1. Sr2PtRh3 (R-3m): OFR2 formation enthalpy -0.42 eV per atom
2. ZrTiTe₄ (P2/m), strained +5.4% in shear between [010] and [100]: LDA (VWN) density of states N(E) averaged over approximately EF ± 0.2 eV 0.384 states/eV per atom